At the a fit to the RPA's screening (on r²SCAN's bands) level, PbAu2S2 in P41212 shows an inverse screening radius of 1.26 Å⁻¹.
According to a fit to the RPA's screening (on r²SCAN's bands), NaTl3Cl4 in Pm-3m, No. 221 has an inverse screening radius of 1.14 Å⁻¹.
At the a fit to the RPA's screening (on r²SCAN's bands) level, Li2BeH4 in P-42c shows an inverse screening radius of 1.05 Å⁻¹.
According to a fit to the RPA's screening (on r²SCAN's bands), Ca2C3 in C2/m has an inverse screening radius of 1.33 Å⁻¹.